Calculated properties

Task: estimate the GGA-PBEsol result for a neutral chromium monovacancy in WCrB (Immm, orthorhombic) (supercell of 30 atoms).
Answer: electronic density of states near the Fermi level (within about 0.4 eV) 0.539 states/eV per atom

Q: What does GAM give for ordered Sn0.3125Ge0.5625Si0.125 (Cm, monoclinic)?
A: The electronic density of states near the Fermi level (within about 0.4 eV) is 0.079 states/eV per atom.

Q: What does r²SCAN give for a neutral Ag vacancy (next to 7 Ag, 1 Ga and 4 Sn) in Ag4GaSn (C2/m) (24-atom cell)?
A: The electronic density of states near the Fermi level (within about 0.4 eV) is 0.278 states/eV per atom.

Q: What does r²SCAN give for a neutral molybdenum monovacancy in Ti4MoRu3 (P4/mmm, tetragonal) (supercell of 32 atoms)?
A: The electronic density of states near the Fermi level (within about 0.4 eV) is 0.514 states/eV per atom.

Task: estimate the GGA-PBEsol result for Pd2Pt8Ag (C2/m, monoclinic).
Answer: electronic density of states near the Fermi level (within about 0.4 eV) 1.359 states/eV per atom

Task: estimate the r2SCAN+rVV10 result for Sc3RhAu2 (P4/mmm).
Answer: electronic density of states near the Fermi level (within about 0.4 eV) 0.620 states/eV per atom

Task: estimate the GGA-PBEsol result for Al substituting for Mg in MgYRh (Pnma) (1 in 8).
Answer: electronic density of states near the Fermi level (within about 0.4 eV) 0.525 states/eV per atom

Q: What does GGA-PBEsol give for a neutral Zr-on-Hf antisite in HfZr2MoC4 (R3m) (32-atom cell) (remark: doubtful: the cells may differ in a second way, such as a distortion that only some of them made, so their differences needn't come from the stated change)?
A: The electronic density of states near the Fermi level (within about 0.4 eV) is 0.266 states/eV per atom.

Task: estimate the r²SCAN result for a neutral lanthanum monovacancy (14-fold site) in La5Ga2Sn (I4/mcm, tetragonal) (supercell of 32 atoms).
Answer: electronic density of states near the Fermi level (within about 0.4 eV) 0.997 states/eV per atom

Task: estimate the r2SCAN+SOC result for Sn4SbAs2 (I-42m, tetragonal).
Answer: electronic density of states near the Fermi level (within about 0.4 eV) 0.319 states/eV per atom

Task: estimate the r2SCAN+SOC result for Ta7MoSi4 (C2, monoclinic) (middle dopant pair).
Answer: electronic density of states near the Fermi level (within about 0.4 eV) 0.539 states/eV per atom and pair interaction energy E_int (negative values indicate attraction) -0.076 eV

Task: estimate the GGA-PBEsol result for an indium-for-tin substitution in LaIr2SnSb (Cmme, orthorhombic) (1 in every 6 substituted).
Answer: electronic density of states near the Fermi level (within about 0.4 eV) 0.623 states/eV per atom

Task: estimate the TM result for Pd2NiSn (P4/mmm, tetragonal) (remark: doubtful: the average over energy may be far from the value at the Fermi level itself, and can even change the other way).
Answer: electronic density of states near the Fermi level (within about 0.4 eV) 0.645 states/eV per atom

Task: estimate the HSE result for P substituting for As (site 1 of 2) in Sc8GeAs5 (I-4) (1 in 10).
Answer: electronic density of states near the Fermi level (within about 0.4 eV) 0.755 states/eV per atom

Q: What does r²SCAN give for a silicon-for-iridium substitution in BaIr2 (P4_332, cubic) (1 in every 16 substituted)?
A: The electronic density of states near the Fermi level (within about 0.4 eV) is 0.534 states/eV per atom.

Task: estimate the r2SCAN+SOC result for La6Bi2AsTe3 (P-1, triclinic).
Answer: electronic density of states near the Fermi level (within about 0.4 eV) 0.452 states/eV per atom

Q: What does r2SCAN+D3(BJ) give for LaAg2Zn (R-3m, rhombohedral)?
A: The electronic density of states near the Fermi level (within about 0.4 eV) is 0.632 states/eV per atom.

Task: estimate the HSE06+D3(BJ) result for TaW3S7Se (Cm, monoclinic).
Answer: electronic density of states near the Fermi level (within about 0.4 eV) 0.192 states/eV per atom

Q: What does HISS give for a neutral hafnium monovacancy in HfAlC2 (P4/mmm, tetragonal) (supercell of 32 atoms)?
A: The electronic density of states near the Fermi level (within about 0.4 eV) is 0.447 states/eV per atom.

Task: estimate the SOGGA result for ordered BaVNiAs1.5P0.5 (C2, monoclinic).
Answer: electronic density of states near the Fermi level (within about 0.4 eV) 0.569 states/eV per atom, degree of spin polarisation around E_F 38.24 % and maximum site-projected spin moment 1.108 Bohr magnetons

Task: estimate the TM result for neutral nitrogen at an interstitial site in Hf2TiPt9 (P4/mmm, tetragonal) (supercell of 24 atoms).
Answer: electronic density of states near the Fermi level (within about 0.4 eV) 0.387 states/eV per atom

Task: estimate the LDA result for TiNbCo6 (Fm-3m, cubic).
Answer: electronic density of states near the Fermi level (within about 0.4 eV) 1.287 states/eV per atom

Task: estimate the HSE result for neutral antisite zinc on the silver sublattice in Au4AgZn2Al (R-3m, rhombohedral) (supercell of 32 atoms).
Answer: electronic density of states near the Fermi level (within about 0.4 eV) 0.222 states/eV per atom

Q: What does HISS give for Mg4La2IrRh (Amm2)?
A: The electronic density of states near the Fermi level (within about 0.4 eV) is 0.504 states/eV per atom.

Task: estimate the SCAN result for a neutral arsenic monovacancy in CaYNi2As2 (P-3m1, trigonal) (supercell of 24 atoms).
Answer: electronic density of states near the Fermi level (within about 0.4 eV) 0.531 states/eV per atom

Task: estimate the r²SCAN result for a germanium-for-gallium substitution in Hf5Ga (Cmmm, orthorhombic) (1 in every 6 substituted).
Answer: electronic density of states near the Fermi level (within about 0.4 eV) 0.948 states/eV per atom

Q: What does MS-PBEl give for a sulfur-for-selenium substitution in YBiSe (P4/nmm, tetragonal) (12.5% S substitution) (remark: doubtful: the k-mesh, or the interpolation on it, may be too coarse)?
A: The electronic density of states near the Fermi level (within about 0.4 eV) is 0.134 states/eV per atom.

Q: What does rVV10 give for Al substituting for Sn in TaSn2S4Se2 (P-3m1) (1 in 8)?
A: The electronic density of states near the Fermi level (within about 0.4 eV) is 0.370 states/eV per atom.

Q: What does GGA-PBEsol give for an iron-for-copper substitution in orthorhombic SrCuO2 (1 in every 8 substituted)?
A: The electronic density of states near the Fermi level (within about 0.4 eV) is 0.196 states/eV per atom, the degree of spin polarisation around E_F is -3.84 %, the total spin moment m_s of the cell is 2.809 Bohr magnetons and the maximum site-projected spin moment is 2.416 Bohr magnetons.

Q: What does TPSS give for neutral antisite indium on the iron sublattice in TaFe4In (F-43m, cubic) (supercell of 24 atoms)?
A: The electronic density of states near the Fermi level (within about 0.4 eV) is 0.755 states/eV per atom, the degree of spin polarisation around E_F is -6.56 %, the total spin moment m_s of the cell is 25.03 Bohr magnetons and the maximum site-projected spin moment is 1.913 Bohr magnetons.

Q: What does r²SCAN give for a neutral Ge vacancy in LaRu2GeN (Cmcm) (30-atom cell)?
A: The electronic density of states near the Fermi level (within about 0.4 eV) is 0.598 states/eV per atom.

Task: estimate the HSE12s result for Sr2InSn (P2_1/m, monoclinic).
Answer: electronic density of states near the Fermi level (within about 0.4 eV) 0.449 states/eV per atom